DFT results

r2SCAN meta-GGA gives the (Be_B + H_i) complex in cubic boron nitride (BN) in F-43m, cubic (charge state 0, Cs symmetry) a d(H–N) at the defect of 1.016 Å, a H...N separation between the hydrogen of the defect and the closest acceptor it points towards of 1.713 Å, a d(Be–H) at the defect of 1.399 Å and a total spin magnetic moment of 0 μB.